DFT results

[r2SCAN meta-GGA] interstitial C at the Σ11 (113)[1-10] symmetric tilt grain boundary in fluorite CoSi2, 1.07 solutes per nm² of boundary (remark: not checked against measurements): minimum E_seg with respect to an equivalent bulk CoSi₂ site (negative if bound) = -1.27 eV